| formula | space group | case | method | remark | result | observed |
|---|---|---|---|---|---|---|
| (11-20) Ta₂BP surface | R-3m, rhombohedral | 5.0 Å thick layer | r2SCAN+rVV10 | - | surface energy per unit area 2.84 J m⁻² | - |
| GaFeLuO₄ | R3m, rhombohedral | neutral H interstitial defect, relative to the pure elements, supercell of 28 atoms | PBE | - | formation enthalpy 0.31 eV | - |
| (110) chalcopyrite ZnSiAs₂ surface | I-42d, tetragonal | 7.9 Å thick layer | PBE | - | electron affinity (EA) 4.44 eV | - |
| (11-20) Ga₂PSb surface | R3m, rhombohedral | 8.3 Å thick layer | PET-OMAD-S (machine-learned potential) | - | surface energy per unit area 0.53 J m⁻² | - |
| CaRuO3 | Pnma | (100) surface, 11.1 Å film | SevenNet-0 (machine-learned potential) | - | surface energy per unit area 1.01 J m⁻² | - |
| BiSbSTe2 | R3m | - | MACE-MPA-0+D3(BJ) (machine-learned potential) | - | incompressibility 44 GPa | - |
| Zn₃CdMg₂O₆ | P3m1, trigonal | neutral Cd-on-Mg antisite (site 1 of 2), periodic cell with 36 atoms | HSE06@PBE | - | theoretical largest energy gap near the Fermi level 1.946 eV; theoretical HOMO-LUMO gap 1.946 eV | - |
| ZrHf₃CN | Amm2, orthorhombic | - | PBEsol | - | Debye temperature derived from elastic moduli 402.1 K | - |
| Ge | - | substitutional P atom, 1/32 substitution | PET-OMat-S (machine-learned potential) | - | energy of substitution 0.17 eV | - |
| ZrSnS2Se2 | P3m1 | N substituting for S (next to 3 Sn), 1 in 8 | LDA | - | theoretical HOMO-LUMO gap 0.000 eV | - |
| (311) Cu surface | - | 10.7 Å thick layer | MACE-MPA-0 (machine-learned potential) | - | surface energy per unit area 1.49 J m⁻² | Cu (Fm-3m): mean surface energy 1.7 J/m² (approximate, solid-vapour) |
| Pb2Sb3AsO12 | P312 | - | r²SCAN | doubtful: it includes the strain energy of another functional's geometry | formation enthalpy -1.56 eV atom⁻¹ | - |
| HfTiCN | R-3m, rhombohedral | - | PBEsol | - | cell parameter a 3.129 angstrom; lattice parameter c 30.44 angstrom; D_calc 9.740 g/cm3; nearest-neighbor distance averaged over all atoms 2.186 angstrom; separation of the closest pair of atoms 2.158 angstrom | - |
| (001) B20 MnSi surface | - | 6.7 Å thick layer | PBEsol | - | net magnetic moment μ 0.85 μB per atom | - |
| Li₃Sb | Fm-3m, cubic | neutral Sb vacancy defect, periodic cell with 32 atoms | LDA | doubtful: the moment doesn't fit the electron count, so bands are partly filled on this k-mesh | cell spin magnetic moment 0.776 Bohr magnetons; largest single-site spin moment (m_max) 0.018 Bohr magnetons | - |
| (001) Al₄Ni₃ surface | C2/m, monoclinic | 6.2 Å thick layer | MACE-MPA-0 (machine-learned potential) | - | surface energy per unit area 1.89 J m⁻² | - |